Computed values

According to HSE06 hybrid DFT, Cs₂AuAlH₆ in Cm has a polycrystalline shear wave velocity of 0.950 km s⁻¹ and a Debye temperature from elastic constants of 112.5 K.
According to r2SCAN meta-GGA, SnSi₃O₈ in Pmmm (remark: without LO-TO splitting) has a highest-frequency Γ mode without LO–TO splitting of 970 cm^-1.
At the MACE-MPA-0 (machine-learned potential) level, Cs₂RbTlPd₂S₄ in Cm shows a polycrystalline shear wave velocity of 1.413 km s⁻¹ and a Debye temperature from elastic constants of 152.2 K.
According to HSE06 hybrid DFT, Ga₂Al₂PBi₃ in R3m has a N(E) within ~0.2 eV of EF of 0.052 states/eV per atom.
According to GGA-PBEsol, TiPd5Sb in P4/mmm has an electrical resistivity at 300 K of 48 μΩ cm.
According to HSE06 hybrid DFT, Cs₂GeF₂Cl₄ in I4/mmm (+2% (001) biaxial strain) has a computed min. direct gap of 4.687 eV.
At the HSE06 hybrid DFT level, Cs₂Ca₂AsBi in P4mm shows a computed Eg of 1.7 eV.
At the GGA-PBEsol level, Rh₂ZnAl in Fm3̄m (under uniaxial strain of +2% in the [001] direction) shows a min. optical phonon freq. at Γ (imag. as negative) of 185.6 cm^-1.
At the GGA-PBEsol level, GaAl4As5 in Cm shows a min. optical phonon freq. at Γ (imag. as negative) of 72.60 cm^-1.
According to PBEsol+DMFT, ScRhFeCd in I4̄m2 has a largest lasting magnetic moment of any d shell in the paramagnetic regime of 1.902 μ_B, a largest unscreened (instantaneous) d-shell local moment of 2.305 μ_B and a mass enhancement m*/m of 3.462.
According to HSE06 hybrid DFT, Ag2SiS3 in Cc (-1% uniaxial strain along [010]) has a computed min. direct gap of 2.510 eV, a strain energy of 0.409 meV/atom and an applied uniaxial stress (σ > 0 for tension) of -0.603 GPa.
According to rVV10, WMo₂S₅Te in P3m1 (+0.5% (0001) biaxial strain) (remark: without LO-TO splitting) has a highest-frequency Γ mode without LO–TO splitting of 430 cm^-1.
According to GGA-PBEsol, Hf₃NbAl₂C₂ in P3m1 (remark: without LO-TO splitting) has a highest-frequency Γ mode without LO–TO splitting of 623 cm^-1.
At the r²SCAN+D3(BJ) level, SrCaBi₄O₈ in Cm shows a volume per atom of 17 A^3/atom.
At the HSE06 hybrid DFT level, Cu₂HgGeSSe₃ in Cm shows a computed min. direct gap of 0.671 eV and a harmonic mean of the directional hole effective masses of 0.231 m_0.
At the rMS-RPBEl level, CsRb₃S₂ in P4̄m2 shows a formation enthalpy of -1.0 eV atom⁻¹.